First-principles data

crystal; system; theory; remark; result
nickel–hafnium neutral-atom pair in isolation; lowest electronic state found, head-on collision, vs. center-of-mass energy; scalar-relativistic MP2; "not checked against measurements; lacks spin-orbit coupling, which matters here; less sure, as one determinant describes the pair poorly; far from CCSD(T), as second order isn't enough"; "distance of closest approach at 1 eV 1.559 Å; distance of closest approach at 3 eV 1.515 Å; distance of closest approach at 10 eV 1.406 Å"
molybdenum–cesium neutral-atom pair in isolation; lowest electronic state found, head-on collision, vs. center-of-mass energy; scalar-relativistic LDA; not checked against measurements; "distance of closest approach at 1 eV 2.234 Å; distance of closest approach at 3 eV 2.036 Å; distance of closest approach at 10 eV 1.789 Å; distance of closest approach at 30 eV 1.540 Å; distance of closest approach at 100 eV 1.246 Å; distance of closest approach at 300 eV 0.975 Å"
copper–selenium neutral-atom pair in isolation; lowest electronic state found, head-on collision, vs. center-of-mass energy; scalar-relativistic ωB97M-V; not checked against measurements; "distance of closest approach at 1000 eV 0.575 Å; distance of closest approach at 3000 eV 0.400 Å"
nitrogen–scandium neutral-atom pair in isolation; lowest electronic state found, head-on collision, vs. center-of-mass energy; scalar-relativistic MP2; "not checked against measurements; less sure, as one determinant describes the pair poorly"; distance of closest approach at 30 eV 0.927 Å
boron–tin neutral-atom pair in isolation; lowest electronic state found, head-on collision, vs. center-of-mass energy; scalar-relativistic Hartree-Fock; not checked against measurements; "distance of closest approach at 1 eV 1.712 Å; distance of closest approach at 3 eV 1.612 Å; distance of closest approach at 10 eV 1.398 Å; distance of closest approach at 30 eV 1.127 Å; distance of closest approach at 100 eV 0.834 Å; distance of closest approach at 300 eV 0.614 Å"
an isolated pair of neutral Mg and Tl atoms; lowest electronic state found, head-on collision, by centre-of-mass energy; scalar-relativistic ωB97M-V; not checked against measurements; "distance of closest approach at 1000 eV 0.563 Å; distance of closest approach at 3000 eV 0.3899 Å"
iodine–lutetium neutral-atom pair in isolation; lowest electronic state found, head-on collision, vs. center-of-mass energy; scalar-relativistic LDA; not checked against measurements; "distance of closest approach at 1 eV 2.009 Å; distance of closest approach at 3 eV 1.940 Å; distance of closest approach at 10 eV 1.783 Å; distance of closest approach at 30 eV 1.558 Å; distance of closest approach at 100 eV 1.254 Å; distance of closest approach at 300 eV 0.989 Å"
beryllium–lanthanum neutral-atom pair in isolation; lowest electronic state found, head-on collision, vs. center-of-mass energy; scalar-relativistic Hartree-Fock; not checked against measurements; "distance of closest approach at 1000 eV 0.3851 Å; distance of closest approach at 3000 eV 0.2393 Å"